DFT results

With ωB97M-V//r²SCAN+rVV10 with a CCSD(T) cluster correction, we obtain for the etch step (*O)2Si(OH)2 + HCl(g) → (*O)SiCl(OH)2 + *OH (HCl breaking the Si-O back bond) on silanol-terminated alpha-quartz SiO2 (0001) surface, 9.7 OH nm⁻², all geminal (1.44 nm^2 surface supercell) (remark: r2SCAN+rVV10 missed its lab check on barriers) an E_a from the adsorbed state of 1.85 eV, an E_TS relative to the separated reactants of 1.60 eV, an activation barrier in the reverse direction of 0.54 eV and a largest cumulative energy rise between any state and a later one on the reaction pathway of 1.85 eV. Calculations on the reaction O-H* + Hf(MeCp)2Me2 → O-Hf(MeCp)Me2* + MeCpH (Hf(MeCp)2Me2 = dimethylbis(methylcyclopentadienyl)hafnium) at a full inhibitor layer of bis(dimethylamino)dimethylsilane (bound by SiMe2(NMe2)2 + H* → SiC4H12N* + C2H7N; 1.7 per nm²) on amorphous HfO2 surface bearing 6.7 OH groups per nm² (simulation cell cross-section 1.19 nm²) with ωB97M-V//r²SCAN+rVV10 (remark: not checked against measurements; a higher saddle may lie on the way; a surface atom is drawn up, over an unknown barrier; an unconfirmed saddle; crowded by its periodic images; one patch of a glass that a learned potential made) yield an activation barrier relative to the adsorbed state of 3.39 eV.